{"formula": "silicon dangling bond back-bonded to three silicon atoms near the interface of HfSiO4 with Si(001)", "case": "0.5 Å into the Si from interface 2, the lower (001) face of Si against HfSiO4, total charge 0, reaction: Si• + HCl → Si-Cl + H", "xc": "r²SCAN+rVV10", "remark": "one path at one site in one model; a route with other bond changes is lower; the released atom ends up bonded, not free; not checked against measurements", "energy of the transition state relative to the neutral dangling bond alone and HCl in the gas [eV]": 0.44}